When an O atom (bonded to 1 In and 2 Ga at 1.88 to 2.20 Å) in amorphous form of InGaZnO4 (no defects, quench #3) is calculated with HSE06 on r2SCAN geometries (remark: such values missed their lab check; a learned potential made the glass), the quadrupole coupling C_Q of ¹⁷O is 4.27 MHz.